Simulation summary

r²SCAN predicts that Ca2Ga7Ni (space group P-4m2) has a smallest gallium–gallium separation d_min of 2.48 angstrom, a distance between the nearest nickel and gallium atoms of 2.48 angstrom and a distance between the nearest calcium and gallium atoms of 3.18 angstrom.
r2SCAN+rVV10 gives SbSeTeTl (space group R3m) a distance between the nearest antimony and selenium atoms of 2.95 angstrom, a distance between the nearest antimony and tellurium atoms of 3.03 angstrom and a distance between the nearest thallium and selenium atoms of 3.14 angstrom.
r²SCAN gives Sc4Ni2InSi4 (space group C2/m) a distance between the nearest nickel and silicon atoms of 2.30 angstrom, a distance between the nearest scandium and silicon atoms of 2.74 angstrom and a distance between the nearest indium and silicon atoms of 2.77 angstrom.
r2SCAN+rVV10 predicts that Cs2MgS4Sn (space group I-4) has a distance between the nearest tin and sulfur atoms of 2.40 angstrom, a distance between the nearest magnesium and sulfur atoms of 2.44 angstrom and a distance between the nearest cesium and sulfur atoms of 3.40 angstrom.
r²SCAN gives AgIn4Sr (space group Cmcm) a distance between the nearest silver and indium atoms of 2.80 angstrom, a smallest indium–indium separation d_min of 3.02 angstrom and a distance between the nearest strontium and indium atoms of 3.30 angstrom.
r²SCAN gives C6CoCs2N6Na (space group P21/c) a distance between the nearest carbon and nitrogen atoms of 1.16 angstrom, a distance between the nearest cobalt and carbon atoms of 1.87 angstrom, a distance between the nearest sodium and nitrogen atoms of 2.46 angstrom and a distance between the nearest cesium and nitrogen atoms of 3.28 angstrom.
r2SCAN+rVV10 gives Br3OP (space group Pnma) a distance between the nearest phosphorus and oxygen atoms of 1.47 angstrom and a distance between the nearest phosphorus and bromine atoms of 2.17 angstrom.
r²SCAN gives Ce3Nd4PmN8 (space group R-3m) a distance between the nearest cerium and nitrogen atoms of 2.51 angstrom, a distance between the nearest promethium and nitrogen atoms of 2.55 angstrom and a distance between the nearest neodymium and nitrogen atoms of 2.57 angstrom.
r2SCAN+rVV10 predicts that CaPuTe2 (space group P-3m1) has a distance between the nearest plutonium and tellurium atoms of 3.15 angstrom and a distance between the nearest calcium and tellurium atoms of 3.16 angstrom.
r²SCAN gives GePdSr (space group P-6m2) a distance between the nearest palladium and germanium atoms of 2.48 angstrom and a distance between the nearest strontium and palladium atoms of 3.36 angstrom.
r²SCAN predicts that La6PdRh4 (space group I-42m) has a distance between the nearest lanthanum and palladium atoms of 2.91 angstrom and a distance between the nearest lanthanum and rhodium atoms of 2.94 angstrom.
r²SCAN gives Ba3Ga2Sr2 (space group C2/m) a distance between the nearest strontium and gallium atoms of 3.28 angstrom and a distance between the nearest barium and gallium atoms of 3.49 angstrom.
r²SCAN gives BaCu3Zn (space group P21/m) a distance between the nearest copper and zinc atoms of 2.41 angstrom, a smallest copper–copper separation d_min of 2.43 angstrom and a distance between the nearest barium and copper atoms of 3.35 angstrom.
r²SCAN predicts that BiCoSe (space group P213) has a distance between the nearest cobalt and selenium atoms of 2.45 angstrom and a distance between the nearest bismuth and cobalt atoms of 2.63 angstrom.
r2SCAN+rVV10 gives Bi6PdRh (space group C2/m) a distance between the nearest rhodium and bismuth atoms of 2.71 angstrom and a distance between the nearest palladium and bismuth atoms of 2.75 angstrom.
r²SCAN predicts that AlCu2Pt3 (space group Cmmm) has a distance between the nearest platinum and aluminum atoms of 2.58 angstrom and a distance between the nearest platinum and copper atoms of 2.60 angstrom.
r²SCAN gives Al3Ca3CuGe2 (space group P-62m) a distance between the nearest copper and aluminum atoms of 2.71 angstrom, a distance between the nearest aluminum and germanium atoms of 2.74 angstrom and a distance between the nearest calcium and copper atoms of 2.92 angstrom.
r2SCAN+U predicts that CrInMnO4 (space group Imma) has a distance between the nearest chromium and oxygen atoms of 2.01 angstrom, a distance between the nearest manganese and oxygen atoms of 2.04 angstrom and a distance between the nearest indium and oxygen atoms of 2.15 angstrom.
r²SCAN predicts that Mg3RhGa (space group Pmmn) has a distance between the nearest rhodium and gallium atoms of 2.47 angstrom and a distance between the nearest magnesium and rhodium atoms of 2.60 angstrom.
r2SCAN+U gives FeO6Y3 (space group Cmc21) a distance between the nearest iron and oxygen atoms of 1.88 angstrom and a distance between the nearest yttrium and oxygen atoms of 2.20 angstrom.
r²SCAN predicts that Hf5PdSb3 (space group P63/mcm) has a distance between the nearest hafnium and palladium atoms of 2.75 angstrom, a smallest hafnium–hafnium separation d_min of 2.87 angstrom and a distance between the nearest hafnium and antimony atoms of 2.95 angstrom.
r²SCAN gives Li2MnN2 (space group P-3m1) a distance between the nearest lithium and nitrogen atoms of 1.91 angstrom and a distance between the nearest manganese and nitrogen atoms of 2.04 angstrom.
r²SCAN gives BiHf2Sb (space group P4mm) a distance between the nearest hafnium and antimony atoms of 2.92 angstrom and a distance between the nearest hafnium and bismuth atoms of 2.99 angstrom.
r2SCAN+U predicts that CrF6RbSr (space group Imma) has a distance between the nearest chromium and fluorine atoms of 1.89 angstrom, a distance between the nearest strontium and fluorine atoms of 2.36 angstrom and a distance between the nearest rubidium and fluorine atoms of 2.84 angstrom.